{"compound": "monolayer In2SeTe2 in the α-In2Se3 structure with atomic sequence Te–In–Se–In–Te from bottom to top", "system": "AbCaB stacking with sixfold metals and central anion centred, polar-form lattice", "method": "GGA-PBEsol", "remark": "not checked against measurements; the gap closes away from the polar form, so it's sensitive to the k-mesh", "total-energy difference E − E(polar) [meV per 5-atom cell]": 308.02}
{"compound": "Al(CH2)(CH3)2 + HBr abstraction channel of the gas-phase Br + Al(CH3)3 reaction", "method": "ωB97X-D3(BJ)", "first reactant's reacting C–H bond length [angstrom]": 1.10, "Mayer bond order of the first reactant's reacting carbon–hydrogen bond": 0.94, "atomic charge of Al in the first reactant from Hirshfeld population analysis [e]": 0.59, "C Hirshfeld charge (reaction site, first reactant) [e]": -0.32}
{"compound": "non-crystalline In–Ga–Zn oxide with [In]:[Ga]:[Zn] = 3:2:1", "system": "In atom (bonded to 4 O; 3.84 Å from the defect) at interstitial H (charge -1; as H on metal; nearest metals In at 1.8 Å, In at 2.2 Å, Ga at 3.0 Å, Zn at 3.6 Å and In at 3.7 Å)", "method": "r²SCAN", "remark": "not checked against measurements; a learned potential made the glass; usually not the lowest form at this charge; includes a lasting rearrangement of the glass; without the cell's charged background, about 0.2 eV higher per unit of positive charge; with the core hole its sign may differ", "In 1s binding energy shift without final-state effects, relative to the In average in the defect-free film [eV]": 0.21, "initial-state contribution to the In 1s binding energy shift, referenced to the same atom with no defect present [eV]": 0.06}
{"compound": "α-cristobalite SiO2(101) with 4.9 single silanols per nm²", "system": "S atom (in ClHSSb; bonded to H and Sb; accepting an H bond from O) of the adsorbed product of the step O-SbCl2* + H2S → O-SbCl(SH)* + HCl (earlier: SbCl3 binds at O-H and loses Cl as HCl), coverage 0.61 per nm²", "method": "r²SCAN on r²SCAN+rVV10 geometries", "remark": "the product may have lower forms; less sure, as electrons probably drifted into a level that the hole pulls down", "Bader charge on S in the core-hole state, including the charge of the hole [e]": -0.24, "ΔN_Bader of the adsorbate (core-hole state minus ground state, overestimates charge transfer)": 0.16}
{"compound": "amorphous GaZnO_x (Ga/Zn = 2/1)", "system": "O atom (neighbours Ga at 1.89 Å (which has 4 O), Ga at 1.89 Å (3 O), Zn at 1.97 Å (4 O); 3.04 Å from the defect) at an O vacancy (charge +1; the missing O was bonded to 2 Ga and 1 Zn; nearest metals Ga at 1.8 Å, Zn at 1.9 Å, Ga at 2.2 Å, Ga at 2.7 Å and Zn at 3.3 Å)", "method": "r²SCAN", "remark": "a learned potential made the glass; this form is never the stable one in HSE06", "s-like net spin within the atom's PAW radius [electrons]": 0.005, "p-projected spin density integrated over the atomic PAW sphere [electrons]": 0.050}
{"compound": "amorphous HfO2 with 6.7 OH per nm²", "system": "Hf atom (in C6H17HfN2O; bonded to O and 2 N, and to 3 O of the surface) of the adsorbed product of the step O-Hf(NEtMe)3* + H2O → O-Hf(NEtMe)2(OH)* + HNEtMe (earlier: Hf(NEtMe)4 binds at O-H and loses NEtMe as HNEtMe), coverage 0.84 per nm²", "method": "PBEsol ΔSCF on r²SCAN+rVV10 geometries", "remark": "not checked against measurements; one small patch, and a learned potential made the glass; the product may have lower forms; less sure for a transition metal in a compound", "Hf 4f7/2 XPS chemical shift vs. Hf bonded to 4 N in TEMAHf vapor [eV]": -0.28}
{"compound": "the aqueous oxidation of the Si-Ge bond of SiF3-Ge(GeH3)3 (a cluster model of SiGe) by H2O2", "system": "3 further explicit waters, etchant at 1 mol/L, multistep oxidation", "method": "ωB97M-V/SMD//B3LYP-D4", "remark": "this method missed its lab check; ωB97M-V's barriers for Ge and SiGe are far above those from measured etch rates", "Gibbs free energy of activation ΔG‡ at 25 °C for the greatest climb from the reactants or any previously reached minimum [kJ/mol]": 67.8, "base-10 logarithm of the per-bond Eyring rate in s⁻¹ at 25 °C and an etchant concentration of 1 mol L⁻¹": 0.9, "dilute-limit log k at 25 °C (k = second-order Eyring rate constant per bond in M⁻¹ s⁻¹)": 0.9}
{"compound": "Cl at the Σ11 (113)[1-10] symmetric tilt grain boundary in bcc W", "system": "one solute atom per 1.00 nm²", "method": "r²SCAN", "remark": "only its sign was checked against measurements", "Rice-Wang embrittlement energy per solute atom, signed negative for embrittlers and positive for cohesion enhancers, solute at its lowest-energy site on either fracture surface [eV]": -4.68, "areal change in separation energy caused by the solute, for the most favorable site on either fracture surface [J m⁻²]": -0.75}